Computed values

According to DFT (r2SCAN), SrLaGe (Pnma) has a resistivity times mean free path along worst axis of 167 ×10⁻¹⁶ Ω m² and a spin polarisation of current of 74 %.

At the DFT (r2SCAN) level, Ba3Rh4In2 (C2/m) shows a reflectance (450 nm) of 53 %, a reflectance (550 nm) of 50 %, a reflectance (633 nm) of 50 % and a reflectance (650 nm) of 51 %.

According to DFT (r2SCAN), Y3MgRh8 (R3m) has an interband ε2 (3 eV) of 13 and an interband ε2 (5 eV) of 7.4.

At the DFT (r2SCAN) level, Sc$_{3}$HfPd$_{4}$ (R$\bar{3}$m) shows a formation energy of -0.8 eV/atom.

At the r2SCAN+U level, MgV3(P2O7)2 (P21/c) shows an energy above hull of 56 meV/atom and a density of 3.62 g/cm³.

According to r2SCAN+U, KCo$_{4}$(PO$_{4}$)$_{3}$ (Pnnm) has a mean Bader charge (K) of 0.89 e, a mean Bader charge (Co) of 1.47 e, a mean Bader charge (P) of 3.87 e and a mean Bader charge (O) of -1.53 e.

According to r2SCAN+U+rVV10, NaMnICl$_{2}$ (P2$_{1}$/m) has a nearest neighbours (Mn–Cl) of 2.41 Å, a nearest neighbours (Mn–I) of 2.71 Å and a nearest neighbours (Na–Cl) of 2.76 Å.

At the r2SCAN+rVV10 level, GaAl$_{2}$SnSe$_{6}$ (C2/c) shows a shear modulus of 11.0 GPa, a Young's modulus of 27.7 GPa, a Poisson ratio of 0.25, a density of 4.36 g/cm³, a hydrostatic bulk modulus of 16.3 GPa and a universal anisotropy index of 1.3.